First-principles data

Crystal	Symmetry	Case	Method	Distance from the Pb atom to its nearest neighbour, S (charge 0) [Å]	Displacement of the Pb atom from the lattice site (charge 0) [Å]
ordered GeSe<sub>0.75</sub>S<sub>0.25</sub>	P-1	Pb-on-Ge substitution (Pb<sub>Ge</sub>), an ordered alloy, on the 2i site with 1 S + 2 Se neighbours at a mean 2.53 Å	DD-RSH-CAM	2.76	0.27